{"formula": "BaLaNiS3", "sg": "Cmcm", "xc": "r2SCAN + spin-orbit coupling", "m_orb(Ni) for M ∥ a [μB]": 0.046, "orbital magnetic moment of nickel with spins along [−0.01 −0.03 1] [μB]": 0.053}
{"formula": "FeNF2", "sg": "C2/m", "xc": "HSE06", "size of the largest magnetic moment inside any iron atomic sphere [μB]": 3.46}
{"formula": "DyCo3Ga2", "sg": "P6/mmm", "xc": "r²SCAN", "Dy-5d N(E_F) per eV per Dy atom": 0.36, "Co-3d N(E_F) per eV per Co atom": 0.71, "Ga-4s N(E_F) per eV per Ga atom": 0.020, "Ga-4p N(E_F) per eV per Ga atom": 0.24}
{"formula": "SrPt2CuSi2", "sg": "P-3m1", "xc": "r²SCAN", "number of electrons in occupied 5d states per Pt atom": 9.1, "occupied Pt 5d band centre relative to E_F [eV]": -4.30, "number of electrons in occupied 3d states per Cu atom": 9.7, "occupied Cu 3d band centre relative to E_F [eV]": -3.29, "number of electrons in occupied 3p states per Si atom": 3.1, "occupied Si 3p band centre relative to E_F [eV]": -4.05}
{"formula": "La8Cu2Au", "sg": "C2/m", "xc": "r²SCAN", "reflectance at 450 nm [%]": 63, "reflectance at 550 nm [%]": 69, "reflectance at 633 nm [%]": 68, "reflectance at 650 nm [%]": 68}
{"formula": "ZrS2I2", "sg": "P-1", "xc": "r2SCAN+rVV10", "electron mass 6° off the [10−1] direction [m0]": 1.6, "effective mass of electrons at an angle of 9° to the crystallographic b axis [m0]": 3.6, "electron mass 7° off the [1−11] direction [m0]": 12}
{"formula": "C14H14CuN8O12", "sg": "P-1", "xc": "r2SCAN+rVV10", "elastic constant C24 [GPa]": -16.0, "elastic constant C25 [GPa]": 0.4, "elastic constant C26 [GPa]": -14.9, "elastic constant C34 [GPa]": -7.4, "elastic constant C35 [GPa]": 0.9, "elastic constant C36 [GPa]": -5.3}
{"formula": "ScNi2IrB", "sg": "P4/mmm", "xc": "r²SCAN", "remark": "metallic, and in good metals electrons carry most of the heat", "ratio of bulk modulus to shear modulus": 3.09, "longitudinal elastic wave velocity (v_l) [km s⁻¹]": 5.38, "shear sound velocity [km s⁻¹]": 2.56, "Debye-averaged speed of sound [km s⁻¹]": 2.88, "T_D [K]": 369, "minimum phonon thermal conductivity [W m⁻¹ K⁻¹]": 1.1}
{"formula": "Y5Ru4In", "sg": "P4/mmm", "xc": "r²SCAN", "G-modulus [GPa]": 43.0, "Young's modulus [GPa]": 113, "lateral contraction ratio ν": 0.31, "ρ [g/cm³]": 7.62, "B [GPa]": 97.5, "elastic anisotropy index Aᵁ": 0.20}
{"formula": "TiMo15", "sg": "Cmmm", "xc": "r²SCAN", "Ti-3d N(E_F) per eV per Ti atom": 0.37, "Mo-4d N(E_F) per eV per Mo atom": 0.42}
{"formula": "CaLaAl3O7", "sg": "Cmm2", "xc": "r²SCAN", "ratio of bulk modulus to shear modulus": 2.04, "longitudinal elastic wave velocity (v_l) [km s⁻¹]": 7.09, "shear sound velocity [km s⁻¹]": 3.86, "Debye-averaged speed of sound [km s⁻¹]": 4.31, "T_D [K]": 545, "minimum phonon thermal conductivity [W m⁻¹ K⁻¹]": 1.5}
{"formula": "CaLaCu2", "sg": "Amm2", "xc": "r²SCAN", "spectral width of the hyperbolic regime [eV]": 0.00, "average imaginary part of the interband relative permittivity (800–2500 nm)": 42}
{"formula": "Nd3Co4Sn13", "sg": "Pm-3n", "xc": "r²SCAN", "E_f [eV per atom]": -0.3}
{"formula": "SrRhBi", "sg": "P21/c", "xc": "r2SCAN+rVV10", "calculated E_g (with SOC) [eV]": 0.00}
{"formula": "Hf3Zr3Co4", "sg": "Amm2", "xc": "r²SCAN", "total spin moment (SOC included) [μB per formula unit]": 0.32}
{"formula": "Mg4RhPdSi2", "sg": "P-6m2", "xc": "r²SCAN", "average QTAIM charge of Mg [e]": 1.54, "average QTAIM charge of Rh [e]": -2.82, "average QTAIM charge of Pd [e]": -2.39, "average QTAIM charge of Si [e]": -0.48}
{"formula": "AcAmN2", "sg": "R-3m", "xc": "HSE06", "calculated E_gap [eV]": 0.0}
{"formula": "MgGa4Al4", "sg": "I4/mmm", "xc": "r²SCAN", "mean Bader basin volume V_Bader of Mg [Å3]": 6.0, "mean Bader basin volume V_Bader of Ga [Å3]": 20.1, "mean Bader basin volume V_Bader of Al [Å3]": 16.7}
{"formula": "Na2LiTlCl6", "sg": "R3", "xc": "r2SCAN+rVV10", "calculated E_gap [eV]": 3.0}
{"formula": "LiSrPuCl6", "sg": "P-31c", "xc": "r2SCAN+U", "nearest-neighbour bond length d(Li–Cl) [angstrom]": 2.60, "nearest-neighbour bond length d(Pu–Cl) [angstrom]": 2.73, "nearest-neighbour bond length d(Sr–Cl) [angstrom]": 2.92}
{"formula": "Ce4O4S3", "sg": "Pbam", "xc": "r²SCAN", "Ce-5d N(E_F) per eV per Ce atom": 0.040, "Ce-4f N(E_F) per eV per Ce atom": 3.15, "O-2p N(E_F) per eV per O atom": 0.017, "S-3p N(E_F) per eV per S atom": 0.053}
{"formula": "In8Sn", "sg": "I4/mmm", "xc": "r²SCAN", "elastic constant C11 [GPa]": 72.3, "elastic constant C12 [GPa]": 25.1, "elastic constant C13 [GPa]": 35.1, "elastic constant C33 [GPa]": 52.6, "elastic constant C44 [GPa]": 1.2, "elastic constant C66 [GPa]": 6.7}
{"formula": "Cr2CAs", "sg": "P63/mmc", "xc": "r²SCAN", "CIE 1976 lightness": 77, "CIELAB red-green coordinate a*": 0.00, "yellowness (b*)": 7, "C*_ab": 7}
{"formula": "LiLuPtPb", "sg": "F-43m", "xc": "r²SCAN", "nearest-neighbour bond length d(Li–Lu) [angstrom]": 2.91, "nearest-neighbour bond length d(Li–Pb) [angstrom]": 2.91, "nearest-neighbour bond length d(Lu–Pt) [angstrom]": 2.91}